DFT results

Calculations on monoclinic AlNbO4 (under uniaxial strain of +1.5% in the [010] direction) with GW (G₀W₀@HSE06) yield a calculated band-gap energy of 6.13 eV.
Calculations on the potassium silver hydride K3AgH4 (space group Imm2) with PBEsol yield an average volume per atom of 18.9 Å³ per atom.
Calculations on GaAl5P4As2 (space group Cm) (biaxial ε∥ = -1%, (001) plane) with HSE06@PBE yield a calculated lowest direct bandgap of 2.337 eV.
With r2SCAN, we obtain for the barium uranium copper oxide Ba2UCuO6 (space group I4/m) (remark: doubtful: the cell is unstable against strain in DFT) a bulk modulus B0 of 107 GPa.